r2SCAN+rVV10 predicts that the reaction O-Hf(NEtMe)3* + AcOH → O-Hf(NEtMe)2(OAc)* + HNEtMe (co-reactant's ligand exchange; following O-H* + Hf(NEtMe)4 → O-Hf(NEtMe)3* + HNEtMe; the grafted Hf is bonded to one O and one OH of the surface) on α-cristobalite SiO2(101) with 4.9 single Si-OH groups per nm² (1.63 nm² supercell) (remark: this method missed its lab check on barriers; a higher saddle may lie on the way; the saddle may be that of another motion) has an activation energy with respect to the adsorbed reactant of 0.61 eV and a saddle-point energy relative to the separated reactants of -0.27 eV.

HSE06-D3(BJ)//r2SCAN+rVV10 predicts that the reaction SnH2* → SnH* + H* (decomposition of an adsorbed fragment; the group's H moves to a surface Si atom that is bonded to its site) bridging neighbouring atoms of two dimers in one row (Si and Si) on otherwise unpassivated Si(001)-(2×1) (2.36 nm² supercell) (remark: r2SCAN+rVV10 missed its lab check on barriers; a state with two lone dangling bonds may have a lower, spin-polarized form) has an activation barrier of 0.59 eV and an energy barrier of the reverse step of 1.00 eV.